Crystal & Symmetry & System & Functional & Result \\
\hline
cubic Na$_2$MnF$_6$ (sodium manganese fluoride) & Fm$\bar{3}$m & - & PBE0 & calculated band gap 6.29 eV \\
tetragonal ordered Zr$_{0.75}$Ti$_{0.25}$O$_2$ & P$\bar{4}$m2 & external pressure of 10 GPa & GGA-PBEsol & change in volume -4.661 % \\